| crystal | case | method | remark | average rate of phonon scattering by defects at 1 THz [ns⁻¹] | average rate of phonon scattering by defects at 1.5 THz [ns⁻¹] | average rate of phonon scattering by defects at 2 THz [ns⁻¹] | average rate of phonon scattering by defects at 3 THz [ns⁻¹] | average rate of phonon scattering by defects at 4 THz [ns⁻¹] | average rate of phonon scattering by defects at 6 THz [ns⁻¹] |
|---|---|---|---|---|---|---|---|---|---|
| wurtzite GaN | Ce incorporated on the Ga sublattice (Ce_Ga), net charge +1 per defect, number density 1 x 10^20/cm^3, scattering by free charge carriers excluded | HSE06 (partly with r2SCAN force constants) + T-matrix and Boltzmann transport | the same calculation in r2SCAN missed its lab check on dopants that give free carriers; the defect's scattering is probably a little low | 0.44 | 3.5 | 33 | 170 | 57 | 48 |